Simulation summary

Task: estimate the DFT (LDA) result for Na₂Se₅ in C2/m.
Answer: computed E_g (direct) 0.694 eV

Task: estimate the EV93 result for Sc₂CuAgO₄ in P-6m2.
Answer: computed E_g (direct) 2.419 eV